HgF2 (space group Pnma, no. 62), under uniaxial strain of +3% in the [100] direction by r2SCAN => E_strain 2.290 meV/atom, stress along the uniaxial loading direction (positive for tension) 1.860 GPa
Hf2SnSSe5 (space group P3m1) by PET-OMAD-S+D3(BJ) (machine-learned potential) => bulk modulus B0 44 GPa
TiNi2 (space group Fd-3m, no. 227), under uniaxial strain of -0.8% in the [001] direction by PET-OMAD-S (machine-learned potential) (remark: without LO-TO splitting) => highest Γ-point phonon frequency 419 cm⁻¹
Mg2ScCu3 (space group P4/mmm) by PBEsol => C33 101.1 GPa, C44 58.58 GPa, Poisson's ratio (Voigt–Reuss–Hill average) 0.305, polycrystalline P-wave velocity 5.040 km/s, transverse acoustic velocity vT in polycrystalline form 2.669 km/s, Debye characteristic temperature from elastic data 355.2 K
Nb6NiAu (space group Pm-3, no. 200) by PBEsol => lowest zone-center optical phonon frequency (negative if imaginary) 99.24 cm⁻¹
ordered Ga1.5Al0.5NAs (space group Cm, no. 8), at the lattice parameters of Ga3AlN2P2 by PET-OMAD-S (machine-learned potential) (remark: without LO-TO splitting) => highest Γ-point phonon frequency 582 cm⁻¹
PbCr2O6 (space group P-31m, no. 162) by SOGGA => density of electronic states g(E) within roughly 0.2 eV on either side of the Fermi level 0.479 states/eV per atom, spin polarization near EF 92.64 %, max. atomic spin moment ms 1.239 μB
Cu2CdGeS2Se2 (space group Fmm2, no. 42), (001) biaxial strain, ε = -3.6% by r2SCAN => volume per atom 21 Å^3/atom
In2Al3As4Bi (space group R3m, no. 160) by PBEsol (remark: doubtful: two programs disagree under PBEsol) => lattice contribution to the c-axis thermal conductivity at 300 K 3.956 W/m·K
ordered Ga0.5Al0.25In0.25P (space group Cm, no. 8) by LDA => enthalpy of mixing ΔH_mix from the C2/m end members GaAlP2 and GaInP2 10.71 meV/atom
ZrSn3S7Se (space group P3m1, no. 156) by SCAN => calculated bandgap energy 1.0 eV
PtPd (space group P-6m2, no. 187) by r2SCAN => volume per atom 15 Å^3/atom
Li3Ti3Ir3Sn2Si (space group Imm2, no. 44) by PBEsol (remark: doubtful) => mean high-frequency relative permittivity 19.41, static refractive index n(0) averaged over directions 4.405
VTe2 (space group P-3m1) by HSE06+D3(BJ) (remark: without LO-TO splitting) => highest Γ-point phonon frequency 269 cm⁻¹
zincblende GaN by HSE06 => calculated bandgap energy 3.0 eV [expt.: band gap 3.23 eV (cubic, 300 K)]
SO3 (space group P21/c, no. 14), (010) biaxial strain, ε = +3% by r2SCAN+D3(BJ) => longest O bond length in the first coordination shell 1.631 Å, εzz (z normal to the (010) plane) -0.324 %
GeSi6C (space group R3m), +2.4% uniaxial strain along [1-100] by r2SCAN => lowest zone-center optical phonon frequency (negative if imaginary) 90.96 cm⁻¹
Ni8Sn (space group I4/mmm, no. 139) by PET-OMat-S (machine-learned potential) (remark: without LO-TO splitting) => highest Γ-point phonon frequency 266 cm⁻¹
ordered Hg0.4Zn0.6Se0.8Te0.2 (space group R3m, no. 160), (0001) biaxial strain, ε = +1% by PBEsol => E_strain 1.529 meV/atom, direction-averaged in-plane stress σip (positive for tension) 0.934 GPa
GaAl3BAs5 (space group R3m, no. 160), (0001) biaxial strain, ε = +0.75% by PBEsol => E_strain 1.174 meV/atom, direction-averaged in-plane stress σip (positive for tension) 1.183 GPa
In2AlN2As (space group P3m1, no. 156) by AM05 => volume per atom 18 Å^3/atom
ZrMoTiTe6 (space group R3, no. 146) by LDA => net magnetic moment μ 0.0 μB per atom
LiAgZnBr4 (space group I-4, no. 82) by r2SCAN => heat of formation -1.2 eV/atom
TiWPtAl3 (space group Amm2) by PET-OMat-S (machine-learned potential) (remark: without LO-TO splitting) => highest Γ-point phonon frequency 364 cm⁻¹
HgBe3S2Se2 (space group Pmm2, no. 25) by PBEsol => lowest zone-center optical phonon frequency (negative if imaginary) 32.70 cm⁻¹, mean high-frequency relative permittivity 7.028, static refractive index n(0) averaged over directions 2.651
Rb2BaCd2O4 (space group C2/m) by HSE06 => lowest zone-center optical phonon frequency (negative if imaginary) 54.77 cm⁻¹
Mg2Sc2Rh3 (space group R-3m) by LDA => calculated bandgap energy 0.0 eV
Sn2Pb3Se2Te3 (space group R3m) by MACE-MPA-0 (machine-learned potential) => volume per atom 32 Å^3/atom
Pt5Li (space group P4/mmm, no. 123) by HSEsol => calculated bandgap energy 0.0 eV
SnGe7Si4 (space group P1), -0.8% biaxial strain in the (001) plane by BEEF-vdW => calculated minimum vertical band gap 0.504 eV
PdNi2Al (space group P4/mmm, no. 123), at 5 gigapascals by r2SCAN (remark: without LO-TO splitting) => highest Γ-point phonon frequency 324 cm⁻¹
ScZr2AgCu2Al3 (space group Amm2) by SCAN+rVV10 => heat of formation -0.5 eV/atom